Within PBE0-D3(BJ)/SMD//B3LYP-D4 with no outer waters and a literature proton hydration energy, the aqueous half-reaction [Fe(C2H3O2)(H2O)5]²⁺ + e⁻ ⇌ [Fe(C2H3O2)(H2O)5]⁺ (ligand, in any protonation state: acetate) (remark: the same calculation in ωB97M-V/SMD missed its lab check; the method's mean absolute error on like measurements is 0.38 V) is found to have a standard redox potential (vs. SHE) of 1.14 V.

Within LC-ωPBE-D3(BJ)/SMD//B3LYP-D4 with no outer waters, the aqueous half-reaction [Te(OH)6] + 2 H⁺ + 2 e⁻ ⇌ [TeO(OH)2(H2O)] + 2 H2O (remark: the same calculation in ωB97M-V/SMD missed its lab check; the method's mean absolute error on like measurements is 0.44 V) is found to have a standard redox potential (vs. SHE) of 0.95 V.

Within LC-ωPBE-D3(BJ)/SMD//B3LYP-D4 with no outer waters, the aqueous half-reaction [VO2Cl2(OH)]²⁻ + H⁺ + e⁻ ⇌ [VOCl2(OH)2]²⁻ (remark: the same calculation in ωB97M-V/SMD missed its lab check; the method's mean absolute error on like measurements is 0.44 V) is found to have a standard redox potential (vs. SHE) of 0.99 V.

Within PBE0-D3(BJ)/SMD//B3LYP-D4 with 12 explicit outer waters, the aqueous half-reaction [Ir(OH)3(H2O)3]⁺ + H⁺ + e⁻ ⇌ [Ir(OH)2(H2O)4]⁺ (remark: the method's mean absolute error on like measurements is 0.19 V) is found to have a standard redox potential (vs. SHE) of 0.94 V.

the aqueous half-reaction [RuOF4(H2O)] + 2 H⁺ + 2 e⁻ ⇌ [RuF4(H2O)2] was studied in PBE0-D3(BJ)/SMD//B3LYP-D4 with 12 explicit outer waters (remark: the method's mean absolute error on like measurements is 0.19 V; spin-contaminated), where its standard redox potential (vs. SHE) equals 1.92 V.

the aqueous half-reaction [SnCl(H2O)5]³⁺ + 2 e⁻ ⇌ [SnCl(H2O)3]⁺ + 2 H2O was studied in ωB97M-V/SMD//B3LYP-D4 with no outer waters and a literature proton hydration energy (remark: this method missed its lab check; the method's mean absolute error on like measurements is 0.49 V), where its standard redox potential (vs. SHE) equals 1.23 V.

Within ωB97M-V/SMD//B3LYP-D4 with 12 explicit outer waters plus a DLPNO-CCSD(T) correction found without them, the aqueous half-reaction [Sn(C6H4O2)(OH)2(H2O)2] + 2 e⁻ ⇌ [Sn(C6H4O2)(OH)2]²⁻ + 2 H2O (ligand, in any protonation state: catecholate) (remark: the method's mean absolute error on like measurements is 0.09 V) is found to have a standard redox potential (vs. SHE) of -0.61 V.

the aqueous half-reaction [MoOF3(OH)(H2O)] + H⁺ + e⁻ ⇌ [MoOF3(H2O)2] was studied in LC-ωPBE-D3(BJ)/SMD//B3LYP-D4 with no outer waters (remark: the same calculation in ωB97M-V/SMD missed its lab check; the method's mean absolute error on like measurements is 0.44 V), where its standard redox potential (vs. SHE) equals 0.89 V.

the aqueous half-reaction [Ru(HO2)2(H2O)4]²⁺ + e⁻ ⇌ [Ru(HO2)2(H2O)4]⁺ (ligand, in any protonation state: peroxide) was studied in ωB97M-V/SMD//B3LYP-D4 with no outer waters and a literature proton hydration energy (remark: this method missed its lab check; the method's mean absolute error on like measurements is 0.49 V), where its standard redox potential (vs. SHE) equals 1.55 V.

Within ωB97M-V/C-PCM//B3LYP-D4 with no outer waters and a literature proton hydration energy, the aqueous half-reaction [Ru(H2O)6]³⁺ + e⁻ ⇌ [Ru(H2O)6]²⁺ (remark: the same calculation in ωB97M-V/SMD missed its lab check) is found to have a standard redox potential (vs. SHE) of 1.85 V.

Within LC-ωPBE-D3(BJ)/SMD//B3LYP-D4 with no outer waters and a literature proton hydration energy, the aqueous half-reaction [AuCl(H2O)3]²⁺ + 2 e⁻ ⇌ [AuCl(H2O)] + 2 H2O (remark: the same calculation in ωB97M-V/SMD missed its lab check; the method's mean absolute error on like measurements is 0.44 V) is found to have a standard redox potential (vs. SHE) of 1.96 V.

the aqueous half-reaction [Co(NH3)2(H2O)4]³⁺ + e⁻ ⇌ [Co(NH3)2(H2O)4]²⁺ was studied in ωB97M-V/SMD//B3LYP-D4 with no outer waters and a literature proton hydration energy (remark: this method missed its lab check; the method's mean absolute error on like measurements is 0.49 V), where its standard redox potential (vs. SHE) equals 2.06 V.

the aqueous half-reaction [VO(OH)(H2O)4]²⁺ + H⁺ + e⁻ ⇌ [VO(H2O)5]²⁺ was studied in r2SCAN-D4/SMD//B3LYP-D4 with 12 explicit outer waters (remark: the method's mean absolute error on like measurements is 0.30 V; a structure keeps a stray imaginary mode), where its standard redox potential (vs. SHE) equals 0.69 V.

Within ωB97M-V/SMD//B3LYP-D4 with no outer waters and a literature proton hydration energy, the 2-electron reduction of [SnF<sub>3</sub>(H<sub>2</sub>O)<sub>3</sub>]⁺ to [SnF<sub>3</sub>]⁻ and 3 H<sub>2</sub>O in aqueous solution (remark: this method missed its lab check; the method's mean absolute error on like measurements is 0.49 V) is found to have a standard redox potential (vs. SHE) of 0.58 V.

Within PBE0-D3(BJ)/SMD//B3LYP-D4 with 12 explicit outer waters, the aqueous half-reaction [RuF2(OH)3(H2O)]⁻ + H⁺ + e⁻ ⇌ [RuF2(OH)2(H2O)2]⁻ (remark: the method's mean absolute error on like measurements is 0.19 V) is found to have a standard redox potential (vs. SHE) of 0.65 V.

Within ωB97M-V/C-PCM//B3LYP-D4 with no outer waters and a literature proton hydration energy, the aqueous half-reaction [Fe(C6H5N3)(H2O)5]³⁺ + e⁻ ⇌ [Fe(C6H5N3)(H2O)5]²⁺ (ligand, in any protonation state: benzotriazole) (remark: the same calculation in ωB97M-V/SMD missed its lab check) is found to have a standard redox potential (vs. SHE) of 2.41 V.

Within ωB97M-V/SMD//B3LYP-D4 with 12 explicit outer waters, the aqueous half-reaction [MoOF5(OH)]²⁻ + H⁺ + e⁻ ⇌ [MoOF5]²⁻ + H2O (remark: the method's mean absolute error on like measurements is 0.19 V) is found to have a standard redox potential (vs. SHE) of 1.65 V.

Within DLPNO-CCSD(T)/CBS//B3LYP-D4 plus ωB97M-V/SMD solvation with no outer waters, the aqueous half-reaction [PtCl3(OH)3]²⁻ + 2 H⁺ + 2 e⁻ ⇌ [PtCl3(OH)]²⁻ + 2 H2O (remark: the same calculation in ωB97M-V/SMD missed its lab check; the method's mean absolute error on like measurements is 0.29 V) is found to have a standard redox potential (vs. SHE) of 1.12 V.

the aqueous half-reaction [Ru(NH3)4(H2O)2]³⁺ + e⁻ ⇌ [Ru(NH3)4(H2O)2]²⁺ was studied in PBE0-D3(BJ)/SMD//B3LYP-D4 with no outer waters and a literature proton hydration energy (remark: the same calculation in ωB97M-V/SMD missed its lab check; the method's mean absolute error on like measurements is 0.38 V), where its standard redox potential (vs. SHE) equals 0.30 V.